{"compound": "a-SiO2 with a surface Si-CH3 concentration of 4.1 × 10¹⁴ cm⁻²", "system": "etch step (*O)3Si(CH3) + HF(g) + HF(g) → (*O)3SiF + CH4(g) + HF(g) (HF replacing CH3, with a second HF as the proton's relay), reaction site: Si, initial bonds to O: 1.62, 1.64 and 1.67 Å, to C: 1.85 Å, bond broken: 1.85 Å, cell area: 1.45 nm²", "method": "HSE06-D3(BJ)//r²SCAN+rVV10", "remark": "one patch of a glass that a learned potential made; one site of one small amorphous model", "computed band gap of the thin slab before the reaction step, including surface states [eV]": 6.96, "slab HOMO energy vs. vacuum before the reaction step [eV]": -7.94, "position of the slab's lowest empty level prior to reaction, with the vacuum level set to zero [eV]": -0.98, "computed thin-slab band gap including surface states at the transition state [eV]": 6.86}
{"compound": "oxygen vacancy in 10:1:1 amorphous In-Ga-Zn oxide (In:Ga:Zn cation ratio)", "system": "mean for O sites in In3Zn1 coordination", "method": "DFT-r2SCAN", "remark": "a learned potential made the glass; not checked against measurements", "energy offset from the mean O site, q = +2 [eV]": 0.07}
{"compound": "clean Mo(110) vs. amorphous SiO2 with 4.1 OH/nm²", "system": "initial uptake of tricarbonyl(trimethylenemethane)ruthenium after the inhibitor (dimethylamino)trimethylsilane (100 Pa; a layer with a one-molecule gap in each cell wherever it stays), 10 Pa precursor partial pressure", "method": "transition-state theory on rev-vdW-DF2//r²SCAN+rVV10 (no better than guessing on published processes)", "remark": "this method missed its lab check on sticking probabilities; first steps on ideal surfaces, not a film's selectivity; one patch of a glass that a learned potential made; the limits are for a further step that takes 1 s or no time; the reference surface relaxed to a lower form; the slab has a lower form; this approach missed its lab check on selectivity; uptake on Mo(110) may be too high; uptake on SiO2 is rough", "lower limit of log10 of the uptake-rate ratio Mo(110)/SiO2 at 250 °C": 16.8, "orders of magnitude by which uptake on Mo(110) is faster than on SiO2 at 250 °C, upper limit": 19.3}
{"compound": "La/Al co-doped SrTiO3 perovskite (2 La replacing Sr and 2 Al replacing Ti per 8 f.u.)", "system": "SG Cm, 1 SQS cell, unstressed", "method": "DFT-PBEsol", "remark": "not checked against measurements", "lowest Γ-point optical phonon frequency (40-atom cell, no LO-TO splitting) [cm-1]": 64, "frequency of the highest zone-center optical mode (40 atoms per cell, no LO/TO splitting) [cm-1]": 808}
{"compound": "double tellurium vacancy on adjacent sites of one atomic plane in suspended monolayer 2H-WTe2", "method": "dielectric-dependent range-separated hybrid r²SCAN", "thermodynamically stable charge state with the Fermi level at mid-gap [e]": 0.00, "q_max (stable charge states) [e]": 1, "minimum stable defect charge q_min [e]": -2}
{"compound": "a-InGaZnO4 (low density, 5.53 g/cc)", "system": "O atom (bonded to 2 Ga and 1 Zn; 3.20 Å from the defect) at an O vacancy holding one H (charge -1; as H on metal; the missing O was bonded to 4 In; nearest metals In at 1.9 Å, In at 2.0 Å, In at 2.5 Å, In at 2.7 Å and Ga at 3.6 Å)", "method": "DFT-r2SCAN", "remark": "such values missed their lab check; a learned potential made the glass; metals trap two of the electrons, and in HSE06 such forms are almost never as stable as charge +1; includes a lasting rearrangement of the glass", "NQCC C_Q for ¹⁷O [MHz]": 4.79, "η (EFG)": 0.55}
{"compound": "dissociative ionization of gaseous FeBr(CO)4 into Fe(CO)4 + Br⁺ + 2 e⁻ by electron impact", "method": "ωB97M-V//ωB97X-D3(BJ)", "remark": "not checked against measurements; a ground state's spin is unsure", "reaction threshold energy from thermochemistry at 0 K [eV]": 14.40}
{"compound": "dissociation of adsorbed Al(C2H5)Cl into adsorbed AlCl and C2H5 on the Al-terminated RuAl(100) surface", "method": "RPBE//rev-vdW-DF2", "remark": "this method puts whole depositions too far uphill", "ΔE of reaction with adsorbates at infinite separation [eV]": 0.31}
{"compound": "non-crystalline In-Ga oxide of metal composition In:Ga = 3:1", "system": "In atom (bonded to 6 O; 3.86 Å from the defect) at interstitial H (charge +1; as a hydroxyl; nearest metals In at 2.5 Å, In at 2.7 Å, In at 2.7 Å, In at 2.9 Å and In at 3.0 Å)", "method": "LAK on r²SCAN geometries", "remark": "such values missed their lab check, which had only other elements; a learned potential made the glass; includes a lasting rearrangement of the glass", "indium-115 quadrupolar coupling C_Q [MHz]": -134}
{"compound": "free-standing ZrO2 slab (parent phase: antipolar orthorhombic Pbca, orientation: (100), cation layers: 6)", "system": "orientation given for a 10.1 × 5.3 × 5.1 Å bulk cell, each surface with 2 NH in place of 2 O per 27 Å²", "method": "r²SCAN+rVV10", "remark": "not checked against measurements", "effective coordination number (ECoN) of cation layer 1, counted from the surface (average of the two surfaces)": 5.7, "effective coordination number (ECoN) of cation layer 2, counted from the surface (average of the two surfaces)": 6.7, "effective coordination number (ECoN) of cation layer 3, counted from the surface (average of the two surfaces)": 6.9}
{"compound": "amorphous multicomponent oxide with In, Ga and Zn cations in a mole ratio of 3:1:2", "system": "O atom (bonded to 1 In, 1 Ga and 2 Zn at 1.85 to 2.39 Å), pristine, quenched model 3", "method": "LAK on r²SCAN geometries", "remark": "such values missed their lab check; a learned potential made the glass", "NQCC C_Q for ¹⁷O [MHz]": -3.56}
{"compound": "gas-phase dissociation Ru(allyl)(CO)3⁺ → Ru(CO)3 + allyl⁺", "method": "ωB97M-V//ωB97X-D3(BJ)", "remark": "not checked against measurements", "dissociation energy D_0 [eV]": 4.06}